Calculated properties

amorphous SiO2 with 4.1 Si-CH3 per nm², surface C atom (bonded to 3 H, and to C of the adsorbate; 1.7 Å below the adsorbate-free surface's top heavy atom) beside reacted butanal (turned into C5H11O (with CH3 from the slab, on Si)), coverage 0.69 per nm² by r2SCAN on r2SCAN+rVV10 geometries (remark: one small patch, and a learned potential made the glass; other products may be lower) → ground-state partial charge on C from Bader analysis -0.01 e, Bader charge on C in the core-hole state, including the charge of the hole -1.14 e